With r²SCAN+rVV10, we obtain for the reaction Si3H8(g) → Si2H5* + SiH3* (dissociative adsorption; Si2H5 goes to the Ge rest atom and SiH3 to the Ge adatom) at an adatom and the nearest rest atom (bare Ge and bare Ge) on clean Ge(111)-(2×2) with adatoms (1.66 nm² cell) a newly formed Si-Ge bond length in the product (shorter of two) of 2.39 Å and a final-state Si–Ge bond length (longer of the two bonds formed) of 2.40 Å.